DFT results

Calculations on the Si PKA in Si₂N₂O (sinoite structure, axes c < b < a, bonded to 3 N and 1 O, 200-atom cell at 0 K, kicked along [0.4 -1 0.14], 32° from pointing at a bonded neighbour, on a line that passes 0.5 Å from the Si atom 3.0 Å ahead, one trajectory after a recoil of 56.3 eV) with r²SCAN molecular dynamics yield a number of vacant N sites left of 0.00, a number of vacant O sites left of 0.00, a number of vacant Si sites left of 0.00, a number of atoms left out of place (interstitial, shifted or on another element's site) of 3, a number of atoms that took a like atom's site of 0.00 and a final distance of the struck atom from its site of 1.2 Å.
Calculations on the Si PKA in Si₃N₄ (β-Si3N4 structure, bonded to 4 N, 182-atom cell at 0 K, kicked about 3° off [0001], 31° from pointing at a bonded neighbour, on a line that passes 0.1 Å from the Si atom 2.9 Å ahead, one trajectory after a recoil of 106 eV) with r²SCAN molecular dynamics (remark: there may be one vacancy fewer) yield a number of vacant N sites left of 2 and a number of vacant Si sites left of 1.